Calculated properties

With DFT-PBEsol, we obtain for P42/nmc tetragonal Hf0.5Zr0.5O2, Pb on 3.12% of cation sites, compensating O vacancies on 1.56% of O sites (zero stress, one Zr16Hf15PbO63 special quasirandom structure (SQS)) (remark: not checked against measurements; the tetragonal cell is distorted, and is tetragonal only on average; the cell is held, and may deform if free) a mean optical permittivity of 5.41.
Calculations on Y,Si-codoped t-HfO2 (P42/nmc) with 12.5% Y and 6.25% Si on the cation sublattice and 3.12% of O sites vacant for charge compensation (zero stress, one Hf26Y4Si2O62 special quasirandom structure (SQS)) with hybrid DFT (HSE06) (remark: not checked against measurements; the tetragonal cell is distorted, and is tetragonal only on average; the cell is held, and may deform if free) yield a mean optical permittivity of 4.23.
Calculations on polar orthorhombic (Pca21) HfO2 with Cr on 6.25% of the cation sites and compensating vacancies on 1.56% of the O sites (stress-free, one quasi-random Hf30Cr2O63 cell) with DFT-PBEsol (remark: not checked against measurements) yield a mean optical permittivity of 5.23.
Calculations on tetragonal (P42/nmc) ZrO2 with Ce on 6.25% of the cation sites, with the dopants filling adjacent cation planes in turn, normal to the polar phase's b axis (stress-free, Zr30Ce2O64 cell) with DFT (r2SCAN) (remark: not checked against measurements) yield a mean optical permittivity of 5.20.
With DFT-PBEsol, we obtain for HfO2 (polar orthorhombic, No. 29) doped with Nb on 6.25% of cation sites and N on 3.12% of anion sites (zero stress, one Hf30Nb2O62N2 special quasirandom structure (SQS)) (remark: not checked against measurements) a mean optical permittivity of 5.38.
With DFT-PBEsol, we obtain for scandium and niobium co-doped ZrO2, monoclinic P21/c polymorph, 6.25% and 6.25% of cation sites respectively (zero stress, one Zr28Sc2Nb2O64 special quasirandom structure (SQS)) (remark: not checked against measurements) a mean optical permittivity of 5.40.
Calculations on ZrO2 (tetragonal, P42/nmc) with [Y] = 6.25% of cation sites, compensating [V_O] = 1.56% of O sites and the dopants filling consecutive cation planes normal to the FE-phase b axis one by one (fully relaxed Zr30Y2O63 supercell) with hybrid DFT (HSE06) yield a mean optical permittivity of 4.67.
Calculations on polar orthorhombic (Pca21) ZrO2 with Sc on 18.8% of the cation sites and compensating vacancies on 4.69% of the O sites (zero stress, one Zr26Sc6O61 special quasirandom structure (SQS)) with hybrid DFT (HSE06) (remark: not checked against measurements; the polar phase is strongly distorted; a more distorted form of the stress-free polar phase is lower) yield a mean optical permittivity of 4.53.
With DFT-PBEsol, we obtain for P42/nmc tetragonal ZrO2, Al on 6.25% of cation sites, compensating O vacancies on 1.56% of O sites (in-plane lattice fixed to the polar phase's (111) plane at +3% biaxial strain, most stable orientation of this phase, one Zr30Al2O63 special quasirandom structure) (remark: not checked against measurements; the tetragonal cell is distorted, and is tetragonal only on average) a mean optical permittivity of 5.33.
Calculations on polar Pca2₁ HfO2 with cation-site fractions of 12.5% La and 12.5% Nb (zero stress, one Hf24La4Nb4O64 special quasirandom structure (SQS)) with DFT-PBEsol (remark: not checked against measurements) yield a mean optical permittivity of 5.38.
With DFT (LDA), we obtain for HfO2 in the tetragonal P42/nmc phase with 6.25% silicon substitution on the cation sublattice (in-plane lattice fixed to the polar phase's (111) plane at -1% biaxial strain, most stable orientation of this phase, one Hf30Si2O64 special quasirandom structure) (remark: not checked against measurements; the tetragonal cell is distorted, and is tetragonal only on average) a mean optical permittivity of 5.04.
Calculations on polar orthorhombic (Pca21) Hf0.25Zr0.75O2 with Sc on 6.25% of the cation sites and compensating vacancies on 1.56% of the O sites (zero stress, one Zr23Hf7Sc2O63 special quasirandom structure (SQS)) with DFT (LDA) (remark: not checked against measurements) yield a mean optical permittivity of 5.36.
With DFT-PBEsol, we obtain for tetragonal (P42/nmc) ZrO2 with Ce on 18.8% of the cation sites (stress-free, one quasi-random Zr26Ce6O64 cell) (remark: not checked against measurements) a mean optical permittivity of 6.06.
Calculations on P21/c Hf0.5Zr0.5O2 with 37.5% of the cations replaced by Ti (zero stress, one Ti12Hf10Zr10O64 special quasirandom structure (SQS)) with r2SCAN+rVV10 (remark: not checked against measurements) yield a mean optical permittivity of 5.43.
Calculations on polar Pca2₁ HfO2 with cation-site fractions of 6.25% In and 6.25% Ta (zero stress, one Hf28In2Ta2O64 special quasirandom structure (SQS)) with hybrid DFT (HSE06) (remark: not checked against measurements) yield a mean optical permittivity of 4.46.
Calculations on P21/c monoclinic Hf0.5Zr0.5O2 with 6.25% Al and 6.25% Gd cation-site substitution and 3.12% compensating O-site vacancies (zero stress, one Hf14Zr14Al2Gd2O62 special quasirandom structure (SQS)) with DFT (r2SCAN) (remark: not checked against measurements; a more distorted form of the stress-free monoclinic phase is lower) yield a mean optical permittivity of 4.54.
With r2SCAN+rVV10, we obtain for P42/nmc tetragonal Hf0.5Zr0.5O2, Sc on 12.5% of cation sites, compensating O vacancies on 3.12% of O sites (in-plane lattice fixed to the polar phase's (001) plane at 0% biaxial strain, most stable orientation of this phase, one Hf14Zr14Sc4O62 special quasirandom structure) (remark: not checked against measurements) a mean optical permittivity of 4.84.
With r2SCAN+rVV10, we obtain for Sr-doped monoclinic ZrO2 (P21/c) with Sr on 3.12% of cation sites and charge-compensating vacancies on 1.56% of O sites (zero stress, one Zr31SrO63 special quasirandom structure (SQS)) (remark: not checked against measurements) a mean optical permittivity of 4.83.
Calculations on silicon and cerium co-doped ZrO2, monoclinic P21/c polymorph, 6.25% and 6.25% of cation sites respectively (zero stress, one Zr28Si2Ce2O64 special quasirandom structure (SQS)) with DFT (r2SCAN) (remark: not checked against measurements; the monoclinic phase is strongly distorted) yield a mean optical permittivity of 4.84.
With DFT (LDA), we obtain for La,Y-codoped t-HfO2 (P42/nmc) with 6.25% La and 6.25% Y on the cation sublattice and 3.12% of O sites vacant for charge compensation (zero stress, one Hf28La2Y2O62 special quasirandom structure (SQS)) (remark: not checked against measurements; the tetragonal cell is distorted, and is tetragonal only on average) a mean optical permittivity of 5.10.
With hybrid DFT (HSE06), we obtain for Dy-doped monoclinic ZrO2 (P21/c) with Dy on 18.8% of cation sites and charge-compensating vacancies on 4.69% of O sites (zero stress, one Zr26Dy6O61 special quasirandom structure (SQS)) (remark: not checked against measurements) a mean optical permittivity of 4.31.
With r2SCAN+rVV10, we obtain for monoclinic (P21/c) Hf0.5Zr0.5O2 with N on 1.56% of the anion sites and F on 1.56% of the anion sites (stress-free, one quasi-random Hf16Zr16O62NF cell) (remark: not checked against measurements) a mean optical permittivity of 4.75.
Calculations on tetragonal ZrO2 in P42/nmc with Sn at 6.25% of the cation sites and uncompensated O vacancies at 1.56% of the O sites (zero stress, one Zr30Sn2O63 special quasirandom structure (SQS)) with hybrid DFT (HSE06) (remark: not checked against measurements; the tetragonal cell is distorted, and is tetragonal only on average) yield a mean optical permittivity of 4.76.
Calculations on (Lu, Nb)-codoped t-HfO2 (P42/nmc) with dopants on 6.25% and 6.25% of cation sites, respectively (zero stress, one Hf28Lu2Nb2O64 special quasirandom structure (SQS)) with DFT (r2SCAN) (remark: not checked against measurements; the tetragonal cell is distorted, and is tetragonal only on average; the cell is held, and may deform if free) yield a mean optical permittivity of 4.77.
With DFT (LDA), we obtain for Gd,F-codoped t-ZrO2 (P42/nmc) with 3.12% Gd on the cation sublattice and 1.56% F on the anion sublattice (zero stress, one Zr31GdO63F special quasirandom structure (SQS)) (remark: not checked against measurements) a mean optical permittivity of 5.53.
With DFT (LDA), we obtain for HfO2 in the tetragonal P42/nmc phase with 6.25% titanium substitution on the cation sublattice (in-plane lattice fixed to the polar phase's (111) plane at -2% biaxial strain, most stable orientation of this phase, one Hf30Ti2O64 special quasirandom structure) (remark: not checked against measurements; the tetragonal cell is distorted, and is tetragonal only on average) a mean optical permittivity of 5.15.
Calculations on tetragonal (P42/nmc) Hf0.5Zr0.5O2 with La on 6.25% of the cation sites, compensating vacancies on 1.56% of the O sites and uncompensated vacancies on 1.56% of the O sites (stress-free, one quasi-random Hf15Zr15La2O62 cell) with DFT (r2SCAN) (remark: not checked against measurements; the tetragonal cell is distorted, and is tetragonal only on average; the cell is held, and may deform if free) yield a mean optical permittivity of 5.04.
With DFT-PBEsol, we obtain for tetragonal (P42/nmc) Hf0.5Zr0.5O2 with Lu on 6.25% of the cation sites and compensating vacancies on 1.56% of the O sites (clamped to the polar phase's (111) plane at 0% biaxial strain, in its own lowest orientation, one quasi-random Hf15Zr15Lu2O63 cell) (remark: not checked against measurements) a mean optical permittivity of 5.31.
Calculations on silicon-substituted P21/c HfO2 (12.5% of cation sites) with the dopants filling adjacent cation planes in turn, the planes stacked along the polar phase's b axis (fully relaxed Hf28Si4O64 supercell) with DFT-PBEsol (remark: not checked against measurements) yield a mean optical permittivity of 4.80.
Calculations on Nd-doped monoclinic HfO2 (P21/c) with Nd on 18.8% of cation sites and charge-compensating vacancies on 4.69% of O sites (zero stress, one Hf26Nd6O61 special quasirandom structure (SQS)) with DFT (r2SCAN) (remark: not checked against measurements) yield a mean optical permittivity of 4.43.
Calculations on P42/nmc tetragonal Hf0.5Zr0.5O2, Al on 6.25% of cation sites, compensating O vacancies on 1.56% of O sites (in-plane lattice fixed to the polar phase's (001) plane at 0% biaxial strain, most stable orientation of this phase, one Hf15Zr15Al2O63 special quasirandom structure) with DFT-PBEsol (remark: not checked against measurements; the tetragonal cell is distorted, and is tetragonal only on average) yield a mean optical permittivity of 5.13.
Calculations on P42/nmc tetragonal Hf0.5Zr0.5O2, Sr on 3.12% of cation sites, compensating O vacancies on 1.56% of O sites (in-plane lattice fixed to the polar phase's (001) plane at -1% biaxial strain, most stable orientation of this phase, one Zr16Hf15SrO63 special quasirandom structure) with DFT (r2SCAN) (remark: not checked against measurements; the tetragonal cell is distorted, and is tetragonal only on average) yield a mean optical permittivity of 4.83.